## wurtzite aluminium nitride, vacancy–S complex (VN–SN), charge +1, spin 1/2, about C1 symmetry, nucleus: Al with 3 N at 1.87 to 1.91 Å, 3.11 Å from the atom with the most spin
HSE06 hybrid DFT results
²⁷Al CQ: 8.33 MHz
quadrupole asymmetry parameter: 0.46
spin density integrated over the atom's Voronoi cell: 0.146 electrons
s-orbital spin population in the atom's PAW sphere: 0.020 electrons
integrated p spin density inside the atomic PAW sphere: 0.029 electrons
d-orbital spin population in the atom's PAW sphere: 0.005 electrons